Simulation summary

At the LDA level, ZrCuAl (P31m) shows a density of states within about 0.4 eV of the Fermi level of 0.545 states/eV per atom.
At the r2SCAN+SOC level, neutral Sc on the Se site (ScSe) in yttrium scandium selenide (YScSe2) (P-3m1) (36-atom supercell) shows a density of states within about 0.4 eV of the Fermi level of 0.681 states/eV per atom.